First-principles data

At the r2SCAN-L level, AuGaNi$_2$ [P4/mmm, no. 123] (-1.2% equibiaxial strain in (001)) shows a calculated band gap of 0.0 eV.